First-principles data

wurtzite MgTe, Hg-for-Mg substitution, substituted fraction x = 1/18; B3LYP; calculated width of the largest electronic gap close to EF 3.228 eV; calculated occupied-unoccupied gap 3.228 eV [lab value: undoped MgTe (β, wurtzite, P63mc): band gap = 3.49 eV (direct)]
rhombohedral Al6C3N2 (R-3m, rhombohedral); hybrid DFT (HSE06); calculated width of the largest electronic gap close to EF 0.384 eV; calculated occupied-unoccupied gap 0.384 eV
cubic Nb2MoRu (Fm-3m, cubic), W-for-Mo substitution, substituted fraction x = 1/8; DFT-PBEsol; DOS within ~0.4 eV of EF 0.542 states/eV per atom
tetragonal HfGeO4 (I41/amd, tetragonal); hybrid DFT (HSE06); formation energy per atom -2.76 eV per atom